Simulation summary

We ran r²SCAN on Cr2S2Br (#62) and found that its formation energy is -1.0 eV/atom.
When MgH(BH4) (#24) is calculated with G0W0 with the Bethe-Salpeter equation (from r²SCAN) (remark: estimated for the indirect exciton, with the direct one at 5.96 eV), the calculated optical bandgap at the G0W0/BSE level is 5.37 eV.
We ran r²SCAN on Cs2Os2O9 (#1) and found that its calculated density is 5.17 g/cm3, its formation energy ΔE_cp relative to the most competing phases is -13 meV per atom and its cohesive energy (E_coh) is 4.66 eV/atom.
We ran HSE on Ba2PtTe (#166) and found that its calculated E_gap is 1.6 eV.
When Cs2SnI2Cl2 (#42) is calculated with HSEsol, the calculated E_gap is 2.1 eV. When Cs2SnI2Cl2 (I4/mmm) is measured, the band gap is 2.62 eV.
When Sr3CoO4Cl (P4mm) is calculated with r²SCAN+U, the calculated density is 4.46 g/cm3 and the formation energy ΔE_cp relative to the most competing phases is 59 meV per atom.
We ran r²SCAN+U+rVV10 fit to orders on Rb2NiCoCl6 (#123) (transition: Néel) and found that its Néel temperature in the mean-field approximation from a fit to the energies of magnetic configurations is 410 K, its Weiss temperature θ from a fit to spin-configuration energies is -430 K, its magnon band width W_mag (fit to spin configurations) is 127 meV and its magnon velocity from energy mapping is 33.3 km s⁻¹.
We ran r²SCAN on Mn(CN)2 (#215) and found that its largest local moment is 3.89 μ_B, its μ_0M is 0.00 T and its lowest energy among non-FM spin configurations, referenced to FM is -88 meV per magnetic atom.
When LaNiGe (#62) is calculated with r²SCAN, the average volume per atom is 19 Å^3/atom.
When TaRhSn (#189) is calculated with r²SCAN+rVV10, the calculated density is 13.04 g/cm3, the formation energy ΔE_cp relative to the most competing phases is 265 meV per atom, the cohesive energy (E_coh) is 6.08 eV/atom and the total DOS at the Fermi energy is 0.76 per eV per atom.
We ran r²SCAN on ScNi4B (#191) and found that its magnetic moment is 0.0 μB/atom.
We ran r²SCAN on ScCu2Ge2 (I4/mmm) and found that its calculated density is 6.74 g/cm3, its formation energy ΔE_cp relative to the most competing phases is 43 meV per atom, its cohesive energy (E_coh) is 4.32 eV/atom and its total DOS at the Fermi energy is 0.21 per eV per atom.
We ran r²SCAN+rVV10 on BeSbF5 (#1) and found that its calculated E_gap is 5.1 eV.
We ran PET-OMATPES, in a cluster expansion on structures that the potential relaxed and DFT didn't on Na2RuTaO6 (P21/c) (pair: Ru Ta) and found that its order–disorder temperature T_OD from a cluster expansion (CE) of ML-potential energies is 868 K, its temperature of complete disorder from a cluster expansion fitted to a machine-learned potential is 926 K, its antisite fraction at 1000 K from an MLIP-based cluster expansion is 50 % and its E_ord (MLIP-CE) is 10 meV per atom.
We ran HSE on Ti(SeO3)2 (#4) and found that its calculated E_gap is 4.2 eV.
We ran r²SCAN on potassium aluminum sulfate (KAl(SO4)2) (#164) and found that its calculated density is 2.64 g/cm3, its formation energy ΔE_cp relative to the most competing phases is 38 meV per atom and its cohesive energy (E_coh) is 4.75 eV/atom. As measured, KAl(SO4)2 (anhydrous alum, trigonal P321) has a density of 2.796 g/cm³.
We ran HSE on Hf5Sn2Se12 (#166) and found that its calculated min. direct gap is 1.65 eV.
We ran r²SCAN on CuNiO(SO4) (#15) and found that its largest local moment is 1.65 μ_B, its μ_0M is 0.00 T and its lowest energy among non-FM spin configurations, referenced to FM is -11 meV per magnetic atom.
We ran r²SCAN+U on cobalt(III) oxide (Co2O3) (#70) and found that its shear modulus of elasticity is 121.5 GPa and its Young's modulus is 301 GPa.
When Pd5SbP (#123) is calculated with r²SCAN, the calculated density is 10.29 g/cm3, the formation energy ΔE_cp relative to the most competing phases is 8 meV per atom, the cohesive energy (E_coh) is 4.25 eV/atom and the total DOS at the Fermi energy is 0.60 per eV per atom.
When NdFeRh3B (P6/mmm) is calculated with r²SCAN (remark: 4f moments left out), the magnetic moment is 0.7 μB/atom.
When wurtzite-derived Zn3MoN4 is calculated with GGA-PBE, the calculated E_gap is 2.1 eV.
We ran GGA-PBE on GdPaO4 (#141) and found that its largest local moment is 6.82 μ_B, its μ_0M is 0.00 T and its lowest energy among non-FM spin configurations, referenced to FM is -2 meV per magnetic atom.
We ran r²SCAN on Lu2AsH3 (P-3m1) and found that its shear modulus of elasticity is 64 GPa and its Young's modulus is 157 GPa.